When rock-salt titanium nitride [Fm-3m, no. 225] is calculated with PBE, the D(E) averaged from about 0.2 eV below to about 0.2 eV above E_F is 0.405 states/eV per atom and the mean Fermi speed is 7.306 10⁵ m/s.

We ran LDA on TaNbSi [P3m1, no. 156] and found that its D(E) averaged from about 0.2 eV below to about 0.2 eV above E_F is 0.482 states/eV per atom and its mean Fermi speed is 5.586 10⁵ m/s.

When Ta2AsP [Imm2] (-0.8% biaxial strain in the (100) plane) is calculated with PBEsol (remark: doubtful: the k-mesh, or the interpolation on it, may be too coarse), the D(E) averaged from about 0.2 eV below to about 0.2 eV above E_F is 0.131 states/eV per atom.

When SrCu2Ge2 [I4/mmm, no. 139] is calculated with SCAN, the D(E) averaged from about 0.2 eV below to about 0.2 eV above E_F is 0.301 states/eV per atom.

When WGeSi [I4mm] (+1.5% biaxial strain in the (001) plane, other dimensions held) is calculated with r2SCAN, the D(E) averaged from about 0.2 eV below to about 0.2 eV above E_F is 0.120 states/eV per atom.

When LuNbSe4 [P-6m2, no. 187] (-1% equibiaxial strain in (0001)) is calculated with PBE, the D(E) averaged from about 0.2 eV below to about 0.2 eV above E_F is 1.010 states/eV per atom.

We ran PBEsol on BiSbS4 [P-6m2] and found that its D(E) averaged from about 0.2 eV below to about 0.2 eV above E_F is 0.623 states/eV per atom.

We ran PBE on Sr2ZrRuO6 [I4/m] (+1.5% uniaxial strain along [100]) and found that its D(E) averaged from about 0.2 eV below to about 0.2 eV above E_F is 0.273 states/eV per atom, its near-E_F spin polarization is -99.05 %, its maximum atom-resolved spin moment is 1.092 μB, its strain energy is 1.627 meV atom⁻¹ and its longitudinal stress in uniaxial tension (+) or compression (−) is 2.668 GPa.

When NbVN2 [P3m1, no. 156] is calculated with PBE, the D(E) averaged from about 0.2 eV below to about 0.2 eV above E_F is 0.580 states/eV per atom and the mean Fermi speed is 2.578 10⁵ m/s.

When TiVO4 [Cmmm, no. 65] (-0.8% equibiaxial strain in (100)) is calculated with PBEsol, the D(E) averaged from about 0.2 eV below to about 0.2 eV above E_F is 0.448 states/eV per atom, the near-E_F spin polarization is 96.10 %, the maximum atom-resolved spin moment is 0.727 μB, the strain energy is 2.539 meV atom⁻¹ and the mean in-plane normal stress in the tension-positive convention is -5.032 GPa.

When a 2D form of NbSSe (-1% equibiaxial in-plane strain) is calculated with PBE, the D(E) averaged from about 0.2 eV below to about 0.2 eV above E_F is 0.910 states/eV per atom, the strain energy is 2.984 meV atom⁻¹ and the average in-plane stress σ_2D (+ tensile, − compressive) is -1.367 N/m.

When ordered Si2.5Ge0.5C2 [P3m1, no. 156] is calculated with optB88-vdW, the D(E) averaged from about 0.2 eV below to about 0.2 eV above E_F is 0.169 states/eV per atom.